| formula | symmetry | case | method | theoretical band gap [eV] | lab value |
|---|---|---|---|---|---|
| ordered W0.5Mo0.5S1.5Se0.5 | Pmc2_1 | - | HSE06+D3 | 1.6 | - |
| HoFe3BC | P63/mmc | - | HSE06 | 0.0 | - |
| Al2PtIr2MnHf2 | P-4m2 | - | LDA | 0.0 | - |
| TaRb2FrTe4(100) surface | I-42m | 8.7 Å thin film | HSE06 | 2.1 | - |
| In2Mg2Sr2Ba(11-20) surface | R-3m | 7.8 Å thin film | HSE06 | 0.0 | - |
| AgPt2B | P2_1/m | - | HSE06 | 0.0 | - |
| NbRb2O3F(100) surface | I4mm | 8.0 Å thin film | HSE06 | 4.5 | - |
| W5Mo4 | - | (100) film, about 9 Å thick, with Ru for the outermost W | HSE06 | 0.0 | - |
| LaTaN2O | Fmmm | - | HSE06 | 1.6 | LaTaN2O (perovskite): optical gap = 2.0 eV (powder, 298 K, diffuse reflectance onset) |
| BiAlCa2O6(010) surface | P2_1/c | 11.1 Å thin film | HSEsol | 2.0 | - |
| Sn2In3Ni5(010) surface | Cmcm | 12.7 Å thin film | HISS | 0.0 | - |
| Ti6C5 | - | (110) film, about 9 Å thick, with Hf for the outermost Ti | HSE06 | 0.0 | - |
| HgCd2O3 | R-3m | - | r²SCAN+rVV10 | 0.4 | - |
| SrLiP(11-20) surface | P6_3/mmc | 8.7 Å thin film | GW (G0W0@r²SCAN) | 2.1 | - |
| Au2RbPSe4(010) surface | I222 | 8.0 Å thin film | HISS | 3.3 | - |
| Rh2YAs2(100) surface | P4/nmm | 6.2 Å thin film | MS1 | 0.0 | - |
| Bi2La3Se | - | slab model of the (10-10) surface, thickness ≈ 12 Å, indices referred to the ordered cell, Sb substituted for the outermost Bi | HSE06 | 0.0 | - |
| RuLa2Ca(100) surface | C2/m | 6.3 Å thin film | r²SCAN | 0.0 | - |
| NiPtCo2 | I4/mmm | - | HSE12s | 0.0 | - |
| BiMg8(100) surface | I4/mmm | 19.4 Å thin film | LDA | 0.0 | - |
| BaVAsO6 | P312 | - | HISS | 3.6 | - |
| Ba4SSe3 | R-3m | - | LDA | 2.2 | - |
| AlPtCoNb | F222 | - | GGA-PBEsol | 0.0 | - |
| ScSbTe(100) surface | I4/mmm | 10.3 Å thin film | r²SCAN+D3(BJ) | 0.0 | - |